{"compound": "Ti2N (100)", "space_group": "P4_2/mnm", "system": "anti-rutile-type structure, 19.7 Å slab, with a stepped cut in a cell of 3.02 × 9.87 Å, on one of the slab's two faces, for the Ti atom 0.56 Å below the outermost atom", "method": "DFT (r2SCAN)", "remark": "r2SCAN probably overstates the clean faces' magnetism", "Bader effective charge Q [e]": 0.64, "d_min(Ti-N) [angstrom]": 2.023, "magnetic moment on the atom [μB]": 0.39}
{"compound": "BN (111)", "space_group": "F-43m", "system": "18.8 Å slab, with a stepped cut in a cell of 5.11 × 5.11 Å at 60°, on one of the slab's two faces, for the B atom 1.83 Å below the outermost atom", "method": "DFT (r2SCAN)", "remark": "may depend on the slab's thickness; the slab has begun to turn into another phase", "Bader effective charge Q [e]": 2.23, "d_min(B-N) [angstrom]": 1.545}
{"compound": "TaN", "space_group": "Fm-3m", "system": "(100) surface, 15.4 Å slab, with a stepped cut in a cell of 3.11 × 6.22 Å, on one of the slab's two faces, for the Ta atom 1.06 Å below the outermost atom", "method": "DFT (r2SCAN)", "remark": "in r2SCAN the structure is unstable, or nearly so, even before it's strained; may depend on the slab's thickness; r2SCAN probably overstates the clean faces' magnetism; the clean faces are a reconstruction, which may need heat to form; the slab has begun to turn into another phase", "Bader effective charge Q [e]": 2.41, "d_min(Ta-N) [angstrom]": 1.884}
{"compound": "PbS (111)", "space_group": "Fm-3m", "system": "17.3 Å slab, with a stepped cut in a cell of 8.45 × 8.45 Å at 60°, on one of the slab's two faces, for the outermost S atom", "method": "DFT (r2SCAN)", "remark": "may depend on the slab's thickness", "Bader effective charge Q [e]": -0.97, "d_min(S-Pb) [angstrom]": 2.705}
{"compound": "LiF (211)", "space_group": "Fm-3m", "system": "15.5 Å slab, with a stepped cut in a cell of 5.64 × 6.91 Å, for the outermost F atom", "method": "DFT (r2SCAN)", "remark": "the clean faces are a reconstruction, which may need heat to form", "Bader effective charge Q [e]": -0.91, "d_min(F-Li) [angstrom]": 1.835}
{"compound": "Si2N2O (100)", "space_group": "Cmc2_1", "system": "sinoite structure, axes c < b < a, 17.8 Å slab, a cut that shares one atomic plane's atoms between the two sides, with O outermost on both sides, reconstructed in a cell of 7.33 × 7.33 Å at 97°, on one of the slab's two faces, for the Si atom 1.23 Å below the outermost atom", "method": "DFT (r2SCAN)", "remark": "may depend on the slab's thickness; the clean faces are a reconstruction, which may need heat to form; the slab may have begun to change phase, so it may depend on the thickness", "Bader effective charge Q [e]": 3.09, "d_min(Si-O) [angstrom]": 1.688}
{"compound": "BaZrO3 (110)", "space_group": "Pm-3m", "system": "cubic perovskite structure, 17.8 Å slab, with a stepped cut in a cell of 5.95 × 8.41 Å, for the O atom 1.09 Å below the outermost atom", "method": "DFT (r2SCAN)", "Bader effective charge Q [e]": -1.41, "d_min(O-Zr) [angstrom]": 2.115}
{"compound": "Zn (11-20)", "space_group": "P6_3/mmc", "system": "15.7 Å slab, with a stepped cut in a cell of 4.52 × 9.84 Å, for the Zn atom 0.82 Å below the outermost atom", "method": "DFT (r2SCAN)", "remark": "may depend on the slab's thickness", "Bader effective charge Q [e]": -0.03, "shortest Zn-Zn interatomic distance [angstrom]": 2.562}
{"compound": "NiSi", "space_group": "Pnma", "system": "(100) surface, MnP-type structure, axes b < a < c, 15.3 Å slab, with a stepped cut in a cell of 6.49 × 6.49 Å at 118°, on one of the slab's two faces, for the Si atom 0.42 Å below the outermost atom", "method": "DFT (r2SCAN)", "remark": "may depend on the slab's thickness", "Bader effective charge Q [e]": 0.20, "d_min(Si-Ni) [angstrom]": 2.221}
{"compound": "AlAs (111)", "space_group": "F-43m", "system": "19.7 Å slab, with a stepped cut in a cell of 8.03 × 8.03 Å at 60°, on one of the slab's two faces, for the outermost As atom", "method": "DFT (r2SCAN)", "remark": "may depend on the slab's thickness", "Bader effective charge Q [e]": -1.84, "d_min(As-Al) [angstrom]": 2.388}
{"compound": "ScN", "space_group": "Fm-3m", "system": "(110) surface, 15.9 Å slab, with a stepped cut in a cell of 4.50 × 6.36 Å, for the N atom 1.45 Å below the outermost atom", "method": "DFT (r2SCAN)", "Bader effective charge Q [e]": -1.82, "d_min(N-Sc) [angstrom]": 2.073}
{"compound": "HfN (111)", "space_group": "Fm-3m", "system": "15.7 Å slab, with a stepped cut in a cell of 3.20 × 5.54 Å, for the outermost N atom", "method": "DFT (r2SCAN)", "remark": "r2SCAN probably overstates the clean faces' magnetism", "Bader effective charge Q [e]": -1.60, "d_min(N-Hf) [angstrom]": 2.016}